Calculated properties

We ran r2SCAN+rVV10 on a Zr atom (in Cl3Zr; bonded to 3 Cl, and to 2 O of the surface) of reacted ZrCl4 (split into Cl3Zr (on Al and O) and Cl (on Al)) on bare a-Al2O3 surface (coverage 0.90 per nm²) (remark: one small patch, and a learned potential made the glass; other products may be lower) and found that its shortest Zr–Cl bond is 2.33 angstrom, its Zr-Cl bond length (max) is 2.54 angstrom, its shortest Zr–O_surf bond distance is 1.99 angstrom, its largest Zr(adsorbate)–O(surface) bond distance is 2.14 angstrom and its vertical offset Δz from the highest non-H atom of the pre-adsorption surface is 1.4 angstrom.